DFT results

At the DFT (r2SCAN) level, BaCu$_{2}$Ga (R$\bar{3}$m, #166) shows a V/N of 22 Å³/atom.
At the DFT (r2SCAN) level, Mg$_{2}$Co$_{2}$Ge (P4/mbm, #127) (remark: With all its spins parallel, the crystal lies 50 meV per spin above this order in r2SCAN, which is far more than in the model. So its spins don't follow the model, and none of these values can be relied on) shows a ⟨μ$_{spin}$(Co)⟩ including induced moments of 1.22 μ_B.
At the DFT (r2SCAN) level, Lu$_{4}$CoB$_{13}$ (P4/mnc, #128) shows a DOS(E$_{F}$) of 0.23 per eV per atom.
At the DFT (r2SCAN) level, Sr2PdPtZn (Imm2) shows an average volume of strontium atoms by Bader partitioning of 19.8 Å³, an average volume of palladium atoms by Bader partitioning of 27.2 Å³, an average volume of platinum atoms by Bader partitioning of 30.9 Å³ and an average volume of zinc atoms by Bader partitioning of 20.7 Å³.
At the DFT (r2SCAN) level, Ca6Cu2Al (Immm) shows a NN Cu–Cu separation of 2.44 Å, a Ca–Cu nearest-neighbor distance of 3.00 Å and a Ca–Al nearest-neighbor distance of 3.23 Å.
According to DFT (r2SCAN), Ba3Zn2Sn2 (C2/m) has an Im ε$_{inter}$ at ħω = 0.5 eV of 19, an Im ε$_{inter}$ at ħω = 0.75 eV of 15, an Im ε$_{inter}$ at ħω = 1 eV of 16, an Im ε$_{inter}$ at ħω = 1.25 eV of 16, an Im ε$_{inter}$ at ħω = 1.5 eV of 15 and an Im ε$_{inter}$ at ħω = 2 eV of 14.
According to DFT (r2SCAN), TmCoSi$_{2}$ (Cmcm, #63) has an interband ε$_{2}$ averaged over 800–2500 nm of 24.
According to DFT (r2SCAN), BaSrZn2O2Se2 (P3m1) has an electron effective mass in the ab plane of 0.18 m_e and an electron effective mass along [001] of 0.53 m_e.
According to hybrid DFT (HSE06), Mg$_{3}$AuBi (P2$_{1}$/m, #11) has a theoretical E$_{g}$^SOC of 0.00 eV.
At the r²SCAN+U+rVV10 level, InCrCl$_{6}$ (C2, #5) shows a dE_g/dP of -10.5 meV/GPa, a theoretical band-gap deformation potential dE_g/d ln V of 0.19 eV, a theoretical V(∂E$_{g}$^dir/∂V) of 0.54 eV, a logarithmic volume derivative of the magnetic moment of 0.05 and an inverse volume compressibility of 17.7 GPa.
According to r²SCAN+U, BaBiCoO4 (P-1) has a shear modulus G of 16.2 GPa, an elastic modulus (E) of 41.2 GPa, a transverse contraction ratio of 0.27, a ρ$_{calc}$ of 6.04 g/cm^3, an inverse volume compressibility of 22.8 GPa and a universal anisotropy index (5G_V/G$_{R}$ + K$_{V}$/K$_{R}$ − 6) of 4.0.
According to DFT (r2SCAN), BaMgPdSn2 (I-4m2) has a real part of the dielectric constant at a wavelength of 633 nm of 3.2 and an imaginary relative permittivity (2nk) at 633 nm of 15.